DFT results

Calculations on Y2CuB4O10 (P21/c) with r²SCAN and HSE06 yield a frequency of the strongest IR mode of 1118 cm^-1, an intensity of the strongest infrared line of 3707 km/mol, a sum of IR intensities of 15983 km/mol and a highest infrared-active longitudinal optical mode frequency of 1295 cm^-1.
With r²SCAN, we obtain for IrSiS (No. 14) a frequency of the strongest IR mode of 376 cm^-1, an intensity of the strongest infrared line of 384 km/mol, a sum of IR intensities of 1324 km/mol and a highest infrared-active longitudinal optical mode frequency of 497 cm^-1.
Calculations on SrMnSbF (P4/nmm) with PBEsol+U yield a frequency of the strongest IR mode of 206 cm^-1, an intensity of the strongest infrared line of 360 km/mol, a sum of IR intensities of 1099 km/mol and a highest infrared-active longitudinal optical mode frequency of 328 cm^-1.
Calculations on SrAg2TeSe (No. 156) with r²SCAN+rVV10 and r²SCAN yield a frequency of the strongest IR mode of 132 cm^-1, an intensity of the strongest infrared line of 378 km/mol, a sum of IR intensities of 681 km/mol and a highest infrared-active longitudinal optical mode frequency of 178 cm^-1.
Calculations on RhSbTe (No. 198) with r²SCAN yield a frequency of the strongest IR mode of 217 cm^-1, an intensity of the strongest infrared line of 703 km/mol, a sum of IR intensities of 922 km/mol and a highest infrared-active longitudinal optical mode frequency of 236 cm^-1.
Calculations on NiAlF5 (No. 71) with r²SCAN+U and HSE06 yield a frequency of the strongest IR mode of 653 cm^-1, an intensity of the strongest infrared line of 598 km/mol, a sum of IR intensities of 2211 km/mol and a highest infrared-active longitudinal optical mode frequency of 865 cm^-1.
With r²SCAN, we obtain for LiSb3O8 (No. 14) a frequency of the strongest IR mode of 489 cm^-1, an intensity of the strongest infrared line of 945 km/mol, a sum of IR intensities of 8929 km/mol and a highest infrared-active longitudinal optical mode frequency of 844 cm^-1.
Calculations on SnOF2 (Pca21) with r²SCAN+rVV10 and r²SCAN yield a frequency of the strongest IR mode of 480 cm^-1, an intensity of the strongest infrared line of 356 km/mol, a sum of IR intensities of 1467 km/mol and a highest infrared-active longitudinal optical mode frequency of 709 cm^-1.
Calculations on MgZrN2 (No. 62) with r²SCAN yield a frequency of the strongest IR mode of 231 cm^-1, an intensity of the strongest infrared line of 1337 km/mol, a sum of IR intensities of 6105 km/mol and a highest infrared-active longitudinal optical mode frequency of 769 cm^-1.
With r²SCAN, we obtain for GaAl7N8 (Cm) a frequency of the strongest IR mode of 611 cm^-1, an intensity of the strongest infrared line of 4301 km/mol, a sum of IR intensities of 16564 km/mol and a highest infrared-active longitudinal optical mode frequency of 904 cm^-1.
With r²SCAN, we obtain for MgAl2O4 spinel a frequency of the strongest IR mode of 477 cm^-1, an intensity of the strongest infrared line of 3705 km/mol, a sum of IR intensities of 4882 km/mol and a highest infrared-active longitudinal optical mode frequency of 855 cm^-1.
With r²SCAN+U and HSE06, we obtain for BaMn2V2O8 (No. 148) a frequency of the strongest IR mode of 724 cm^-1, an intensity of the strongest infrared line of 5178 km/mol, a sum of IR intensities of 9407 km/mol and a highest infrared-active longitudinal optical mode frequency of 969 cm^-1.
With r²SCAN, we obtain for Ag3Co(CN)6 (No. 162) a frequency of the strongest IR mode of 2227 cm^-1, an intensity of the strongest infrared line of 858 km/mol, a sum of IR intensities of 2213 km/mol and a highest infrared-active longitudinal optical mode frequency of 2237 cm^-1.
With r²SCAN+U and HSE06, we obtain for NiTiF6 (No. 148) a frequency of the strongest IR mode of 543 cm^-1, an intensity of the strongest infrared line of 1901 km/mol, a sum of IR intensities of 3770 km/mol and a highest infrared-active longitudinal optical mode frequency of 730 cm^-1.
With r²SCAN+rVV10 and r²SCAN, we obtain for Ca4BiSbO (No. 107) a frequency of the strongest IR mode of 339 cm^-1, an intensity of the strongest infrared line of 1667 km/mol, a sum of IR intensities of 3813 km/mol and a highest infrared-active longitudinal optical mode frequency of 385 cm^-1.
With r²SCAN+rVV10 and r²SCAN, we obtain for Bi3O2S3 (No. 139) a frequency of the strongest IR mode of 256 cm^-1, an intensity of the strongest infrared line of 2404 km/mol, a sum of IR intensities of 10054 km/mol and a highest infrared-active longitudinal optical mode frequency of 509 cm^-1.